Simulation summary

1. acetylacetone dissociation (Hacac* → acac* + H*) on Ru(10-15), Hacac: acetylacetone (enol), acac: acetylacetonate: harmonic transition-state theory on rev-vdW-DF2 (remark: this method missed its lab check on barriers) base-10 logarithm of the forward reaction rate constant in s⁻¹ at 200 °C 8.3, base-10 logarithm of the forward reaction rate constant in s⁻¹ at 300 °C 9.1, base-10 logarithm of the forward reaction rate constant in s⁻¹ at 400 °C 9.7, log10 of the reverse reaction rate per site in s⁻¹ at unit coverages and 300 °C 2.4, log10 of the reactive sticking probability at 300 °C 0.0